Simulation summary

CuInTe2 [P3m1], (11-20) surface plane, 6.6 Å film
functional: PBE
IP: 4.8 eV

GaAl2PAs2 [Imm2], (010) surface plane, 12.0 Å film
functional: PBE+SOC
IP: 5.2 eV

CaZrS3 [Pnma], (010) surface plane, 7.4 Å film
functional: r2SCAN+D3(BJ)
IP: 5.7 eV

LiGaTe2, (11-20) film, about 11 Å thick (on the ordered crystal's own axes), with Se for the outermost Te
functional: PBE
IP: 5.2 eV

Cd2ZnS2Se [Imm2], (010) surface plane, 18.2 Å film
functional: PBE
IP: 5.7 eV

ordered In0.6Al0.4As0.4Sb0.6 [Imm2], (100) surface plane, 6.7 Å film
functional: PBE
IP: 4.6 eV

SnS2, two-dimensional structure
functional: PBE
IP: 6.7 eV

Ca2CuO3 [Immm], (010) surface, 7.6 Å film
functional: revPBE
IP: 3.6 eV